| Crystal | Case | Theory | Remark | Core-level Cu 2p3/2 binding-energy shift (relative to the substrate's own line) [eV] | Initial-state part of the Cu 2p3/2 shift (relative to the substrate's own line) [eV] | Final-state (screening) part of the Cu 2p3/2 shift (relative to the substrate's own line) [eV] |
|---|---|---|---|---|---|---|
| clean Cu2O(111) surface | surface Cu atom (bonded to O, and to Cl of the adsorbate; 0.7 Å below the adsorbate-free surface's top heavy atom) beside reacted SiMe3Cl (split into C3H9Si (on Cu and O) and Cl (on Cu)), areal coverage of 0.81 per square nanometer | r2SCAN ΔSCF on r2SCAN+rVV10 geometries | its lab check passed, but had no case like this; another termination may be more stable; the surface is metastable, as it has a lower form; includes a rearrangement of the slab; other products may be lower; less sure for a transition metal in a compound | 0.27 | -0.03 | 0.30 |